First-principles data

GGA-PBEsol gives the (110) facet of chalcopyrite CuGaSe₂ (4.0 Å thick film) a γ_surf of 0.37 J/m². MACE-MPA-0+D3(BJ) (machine-learned potential) gives the (11-20) surface of ferroelectric LiNbO3 in R3c (10.3 Å film) a γ_surf of 1.30 J/m². GGA-PBE predicts that the (100) facet of LaSbTe in P4/nmm (8.7 Å thick film) has a calculated lowest direct bandgap of 0.219 eV. r²SCAN gives the (112̄0) facet of InAlPSb in R3m (8.5 Å thick film) a conduction band minimum below the vacuum level of 3.92 eV. r²SCAN gives In₂AgAu₅O₄ in Pm a formation energy from the elements of -0.16 eV/atom. rev-vdW-DF2 predicts that a 2D form of GeIn₂Te₄ in R3m (number of layers: 2) (remark: doubtful) has a WF of 5.31 eV. r2SCAN+D3(BJ)-ATM predicts that Si replacing As in InAl₂P₂As in P3m1 (site fraction 1/9) has an energy of substitution of 2.38 eV. DFT-LDA predicts that the (0001) surface of Ni2In3 in P-3m1 (10.6 Å film) (remark: doubtful: it includes the strain energy of another functional's geometry) has a γ_surf of 1.31 J/m². GGA-PBEsol gives the (001) facet of TiSiGe in P2/c (6.3 Å thick film) a mean nearest-neighbour distance of 2.458 Å, a vertical distance between the film's topmost and bottommost nuclei of 6.104 Å and a minimum interatomic distance of 2.347 Å. rev-vdW-DF2 gives CrCl₃ in P3₂12 a calculated largest eigenvalue gap in the neighborhood of the Fermi level of 1.661 eV and a calculated HOMO-LUMO energy gap ΔEHL of 1.661 eV. When CrCl3 (phase not stated) is measured, the band gap is 3.0 eV (bulk). PET-OMat-S (machine-learned potential) gives the (100) facet of HfNiSi₂ in Pmn2₁ (5.7 Å thick film) a γ_surf of 1.33 J/m². PBE+D2 gives ZrTiCSe in R3m a DOS within ~0.4 eV of EF of 0.377 states/eV per atom. DFT-LDA gives the (110) surface of fluorite-type CoSi2 in Fm-3m (9.4 Å film) a WF of 5.13 eV. In the lab, CoSi2 (Fm-3m) shows a work function of 4.4 eV (approximate mid-value of reported values). EAM (force field) predicts that Al₃Ni in Pm3̄m has an incompressibility of 142 GPa. r2SCAN+rVV10 predicts that the (101̄0) facet of TaNb₂C₃ in P3̄m1 (8.2 Å thick film) has a WF of 4.15 eV. r²SCAN predicts that the (112̄0) facet of Cd₂HgS₂Te in P3m1 (6.4 Å thick film) has a mean nearest-neighbour distance of 2.558 Å, a vertical distance between the film's topmost and bottommost nuclei of 5.204 Å and a minimum interatomic distance of 2.478 Å.